DFT results

formula & symmetry & system & theory & remark & electronic DOS in a window of about ±0.4 eV centered on the Fermi energy [states/eV per atom] \\
\hline
Ca2InGaN2 & P4mm & Yb substituting for Ca (site 1 of 2), 1 in 8 & HSE06 & doubtful: a missing or small moment may come from starting with too little spin, or none & 0.217 \\
CaYZn$_4$ & Immm & - & vdW-DF-cx & - & 0.616 \\